Calculated properties

- FeGa3 in No. 136, germanium on the gallium site (Ge_Ga) (3-fold site), 8.33% Ge substitution: PBEsol net μ_spin per cell 0.949 Bohr magnetons, highest spin magnetic moment among all atomic sites 0.296 Bohr magnetons
- WMoSe3Te in P3m1, Nb substituting for W, 1 in 4: PBE+D3(BJ) (remark: doubtful: the moment doesn't fit the electron count, so bands are partly filled on this k-mesh) net μ_spin per cell 0.513 Bohr magnetons, highest spin magnetic moment among all atomic sites 0.071 Bohr magnetons
- WTeO6 in No. 148, tantalum on the tellurium site (Ta_Te), at a (0001) biaxial strain of +1% (ordered structure's axes), site fraction 1/4: mBJ net μ_spin per cell 1 Bohr magnetons, highest spin magnetic moment among all atomic sites 0.092 Bohr magnetons
- In2GaAl2As5 in No. 8, silicon on the arsenic site (Si_As) (next to 1 Al and 3 In), sublattice concentration 1/15: vdW-DF-cx (remark: doubtful) net μ_spin per cell 0.001 Bohr magnetons, highest spin magnetic moment among all atomic sites 0.000 Bohr magnetons
- Ruddlesden–Popper K2NiF4, neutral vacant nickel site (Va_Ni), calculated in a cell of 28 atoms: PBEsol net μ_spin per cell 0.000 Bohr magnetons, highest spin magnetic moment among all atomic sites 1.183 Bohr magnetons
- PbF2 in No. 225, sodium on the lead site (Na_Pb), sublattice concentration 1/8: HSE06 (remark: doubtful) net μ_spin per cell 0.238 Bohr magnetons, highest spin magnetic moment among all atomic sites 0.014 Bohr magnetons
- LiAlO2 in No. 156, magnesium on the aluminum site (Mg_Al), sublattice concentration 1/9: PBEsol net μ_spin per cell 0.999 Bohr magnetons, highest spin magnetic moment among all atomic sites 0.281 Bohr magnetons
- A15 Cr3Pt in No. 223, neutral chromium on the platinum site (Cr_Pt), calculated in a cell of 32 atoms: AM05 (remark: doubtful) net μ_spin per cell 0.009 Bohr magnetons
- BN, neutral vacant nitrogen site (Va_N) in a sheet, +1.6% in-plane biaxial strain, 32-atom supercell: PBE net μ_spin per cell 1 Bohr magnetons, highest spin magnetic moment among all atomic sites 0.098 Bohr magnetons
- ZrVF6 in No. 139, neutral fluorine interstitial (F_i), calculated in a cell of 32 atoms: r2SCAN+rVV10 (remark: doubtful) net μ_spin per cell 0.461 Bohr magnetons, highest spin magnetic moment among all atomic sites 2.135 Bohr magnetons
- B3 AlAs, selenium on the arsenic site (Se_As), sublattice concentration 1/16: PBEsol+D3 (remark: doubtful) net μ_spin per cell 0.000 Bohr magnetons, highest spin magnetic moment among all atomic sites 0.000 Bohr magnetons
- Si9Ge3N16 in No. 1, neutral vacant silicon site (Va_Si) (site 7 of 9), calculated in a cell of 28 atoms: PBEsol (remark: doubtful: the moment doesn't fit the electron count, so bands are partly filled on this k-mesh) net μ_spin per cell 3.598 Bohr magnetons, highest spin magnetic moment among all atomic sites 0.547 Bohr magnetons